Compound, Space group, Theory, Result
PuSn2Sb, P4/mmm, r²SCAN+rVV10, Sn 5p orbital occupancy per atom 2.3; occupied Sn 5p band centre relative to EF -3.12 eV; Sb 5s orbital occupancy per atom 1.5; occupied Sb 5s band centre relative to EF -9.36 eV; Sb 5p orbital occupancy per atom 3.1; occupied Sb 5p band centre relative to EF -3.13 eV
RbGd(SO4)2·H2O, "P2_1/c, #14", r²SCAN, H 1s orbital occupancy per atom 0.3; occupied H 1s band center relative to the valence band maximum -6.85 eV; S 3p orbital occupancy per atom 1.2; occupied S 3p band center relative to the valence band maximum -5.94 eV; O 2p orbital occupancy per atom 4.9; occupied O 2p band center relative to the valence band maximum -2.77 eV
Si2Te2Y5, "Cmce, #64", r²SCAN+rVV10, Te 5p orbital occupancy per atom 4.5; occupied Te 5p band centre relative to EF -4.34 eV
AlPS4, "I222, #23", r²SCAN+rVV10, Al 3p orbital occupancy per atom 1.6; P 3p orbital occupancy per atom 2.8; S 3p orbital occupancy per atom 4.5; occupied S 3p band center relative to the valence band maximum -2.48 eV
Cu6Se8TiV, "P-4m2, #115", r²SCAN, Cu 3d orbital occupancy per atom 9.7; occupied Cu 3d band centre relative to EF -2.19 eV; Ti 3d orbital occupancy per atom 2.9; occupied Ti 3d band centre relative to EF -2.02 eV; V 3d orbital occupancy per atom 3.9; occupied V 3d band centre relative to EF -2.34 eV
C28H20N2O4, "P-1, #2", r²SCAN+rVV10, C 2p orbital occupancy per atom 2.7; occupied C 2p band center relative to the valence band maximum -4.96 eV; H 1s orbital occupancy per atom 0.7; occupied H 1s band center relative to the valence band maximum -5.89 eV; O 2p orbital occupancy per atom 4.4; occupied O 2p band center relative to the valence band maximum -4.43 eV
Y3InC3, Pmma, r²SCAN, Y 4d orbital occupancy per atom 1.9; occupied Y 4d band centre relative to EF -2.90 eV; In 5s orbital occupancy per atom 1.1; occupied In 5s band centre relative to EF -5.61 eV; In 5p orbital occupancy per atom 2.1; occupied In 5p band centre relative to EF -2.42 eV
In2ScTe4Tm, "P2/m, #10", r²SCAN+rVV10, Te 5s orbital occupancy per atom 1.7; occupied Te 5s band centre relative to EF -12.04 eV; Te 5p orbital occupancy per atom 4.5; occupied Te 5p band centre relative to EF -3.59 eV
GaPdY, "Pnma, #62", r²SCAN, Ga 4p orbital occupancy per atom 2.4; occupied Ga 4p band centre relative to EF -2.39 eV
NpP3Zn3, "P6_3/mmc, #194", r²SCAN, Np 6d orbital occupancy per atom 2.4; Np 5f orbital occupancy per atom 4.2; occupied Np 5f band centre relative to EF -1.28 eV; Zn 3d orbital occupancy per atom 10; occupied Zn 3d band centre relative to EF -7.86 eV; P 3p orbital occupancy per atom 4.3
AsBaMgSbSr, "Cmc2_1, #36", r²SCAN+rVV10, As 4s orbital occupancy per atom 1.8; occupied As 4s band center relative to the valence band maximum -9.80 eV; As 4p orbital occupancy per atom 4.9; occupied As 4p band center relative to the valence band maximum -1.66 eV
Cd2LaNaO4, "I4/mmm, #139", r²SCAN, O 2p orbital occupancy per atom 5.1; occupied O 2p band center relative to the valence band maximum -1.55 eV